Simulation summary

DFT (PBE) gives YTlGe(0 1 0) (space group No. 63) (t_film = 10.3 Å) a ⟨d_NN⟩ of 2.950 Å, a distance between the top and bottom atomic planes of the slab of 8.236 Å and a minimum distance between any two atoms of 2.917 Å.

DFT (LDA) gives a S atom occupying a Se lattice site (next to 2 Hf and 1 Ta) in HfTaSe2Te2 (space group No. 6) (1 out of 8) (remark: doubtful: it includes the strain energy of another functional's geometry) a ΔE_sub of -0.67 eV.

DFT (PBE) gives an Al atom occupying a Hg lattice site in BaHg (space group No. 221) (1 out of 16) a unit-cell parameter a of 4.206 Å, a ⟨d_NN⟩ (dopant site, 8-fold coordination) of 3.617 Å and a ΔV_atom/V_atom of -0.244 %.

DFT (PBEsol) predicts that Ga4AlAs4Sb(0 1 0) (space group No. 8) (t_film = 6.1 Å) has an electron affinity χ of 4.89 eV.

PBE0 gives neutral antisite Y on the In sublattice in antiperovskite Y3InC (supercell of 35 atoms) (remark: doubtful: the moment doesn't fit the electron count, so bands are partly filled on this k-mesh) a computed energy gap between occupied and unoccupied states of 0.000 eV, a total spin magnetic moment of the cell of 3 Bohr magnetons and a maximum spin magnetic moment on a single atom of 0.677 Bohr magnetons.

DFT (r2SCAN) gives a B atom occupying a C lattice site in cubic Ti2C (B doping level: 25%) a unit-cell parameter a of 8.691 Å, a ⟨d_NN⟩ (dopant site, 6-fold coordination) of 2.162 Å and a ΔV_atom/V_atom of 2.195 %.

PBE+D3(BJ) predicts that GaInAsBi(11-20) (space group No. 156) (t_film = 8.7 Å) has an electron affinity χ of 3.77 eV.

DFT (LDA) predicts that ordered In0.5Ga0.5As(0 1 0) (space group No. 8) (t_film = 10.5 Å) has an electron affinity χ of 4.35 eV.

DFT (PBE) gives a neutral vacant Si site in ZrPtSi (space group No. 62) (24-atom supercell, elemental reference states) an E_f of 2.93 eV.

DFT (PBE) gives HfTi2GeO8 (space group No. 10) a computed largest gap near E_F of 1.699 eV and a computed energy gap between occupied and unoccupied states of 1.699 eV.

DFT (PBEsol) predicts that Sn3Si2CGe4(1 0 0) (space group No. 44) (t_film = 4.0 Å) has an IP of 4.67 eV.

Tersoff (force field) gives CSi2(0 1 0) (space group No. 12) (t_film = 8.1 Å) a specific surface energy of 1.55 J m-2.

HSE06@PBE predicts that ordered Ge0.5Si0.5O2 (space group No. 5) has a computed band-gap energy of 6.48 eV.

DFT (PBEsol) predicts that a Co atom occupying a Ni lattice site (site 3 of 4) in ordered NiGe0.25Si0.75 (space group No. 6) (1 out of 16) has a mean density of states in a window of roughly ±0.4 eV centred on E_F of 0.288 states/eV per atom.

PET-OMat-S (machine-learned potential) predicts that neutral antisite Ge on the Si sublattice in ordered Si0.5Ge0.5 (space group No. 156) (Si-rich environment, 36 atoms per supercell) has an E_f of -0.10 eV.

rev-vdW-DF2 predicts that a 2D slab of ordered MoS1.5Se0.5 (space group No. 8) (2-layer stack) has a hole effective mass (harmonic mean over directions) of 1.334 mₑ.